r²SCAN ΔSCF on HSE06 geometries gives a Ge atom (bonded to 3 Si at 2.40 to 2.55 Å; 2.0 Å from the defect's centre; 7.3 Å into the Si0.75Ge0.25 from the interface) at a Ge vacancy (charge 0; 6.3 Å into the Si0.75Ge0.25 from the interface) in a stack of SiO<sub>2</sub> on (001)-oriented Si<sub>0.75</sub>Ge<sub>0.25</sub> strained to match the silicon lattice (remark: atoms' shifts narrowly missed their lab check; one small model of the interface; the alloy is an ordered stand-in; not converged with the cell's size) a Ge 2p CLS vs. the mean BE in the defect-free Si<sub>0.75</sub>Ge<sub>0.25</sub> interior of -0.31 eV.

HSE06 ΔSCF on r²SCAN geometries predicts that the (Be<sub>C</sub>–Ge<sub>C</sub>) defect complex in cubic diamond (carbon) (charge 0, atom: Ge with 6 C at 1.83 to 2.33 Å and 1 Be at 1.98 Å, part of the defect) (remark: such values missed their lab check; one k-point can split like atoms by about 0.3 eV) has a Ge 2p core-level shift with respect to Ge_C in the 0 charge state of 0.54 eV.